DFT results

ZrO$_2$ in the amorphous state, reaction Zr-O + H2 → Zr-H + H-O of one molecule with one Zr-O bond, a single typical 2.12 Å bond between the attacked Zr (bound to 7 O) and the leaving O (bound to 3 Zr, angles to the bond 107° and 108°)
functional: PBE0-D3(BJ) on r2SCAN+rVV10 geometries
remark: a learned potential made the glass; the attacked bond doesn't fully break
theoretical Γ-point band gap of the cell at the transition state: 5.23 eV
theoretical cell bandgap at the Γ point after the reaction: 5.40 eV

polar orthorhombic (Pca21) HfO2 with Gd on 6.25% of the cation sites and F on 3.12% of the anion sites, stress-free, one quasi-random Hf30Gd2O62F2 cell
functional: DFT-r2SCAN
remark: not checked against measurements
Hill bulk modulus, B$_H$: 213 GPa
Hill shear modulus, G$_H$: 110 GPa

amorphous InGaZnO4 of low density (5.53 g/cm³), O atom (bonded to 3 In and 1 Zn; 2.91 Å from the defect) at an O vacancy holding one H (charge -1; as H on metal; the missing O was bonded to 3 In and 1 Ga; nearest metals Zn at 1.4 Å, In at 1.8 Å, In at 2.3 Å, Ga at 3.0 Å and Ga at 3.5 Å)
functional: LAK on r2SCAN geometries
remark: such values missed their lab check; a learned potential made the glass; metals trap two of the electrons, and in HSE06 such forms are almost never as stable as charge +1; includes a lasting rearrangement of the glass
¹⁷O QCC (C_Q): 3.32 MHz

gas-phase reaction [ZnCl(OiPr)]2 → 2 ZnCl(OiPr)
functional: a collision-limit estimate on ωB97M(2)//PBE0-D3(BJ)
remark: not checked against measurements
log10 of an upper bound on the high-pressure rate constant in s⁻¹ at 200 °C: -2.4
log10 of an upper bound on the high-pressure rate constant in s⁻¹ at 300 °C: 1.4
log10 of an upper bound on the high-pressure rate constant in s⁻¹ at 400 °C: 4.0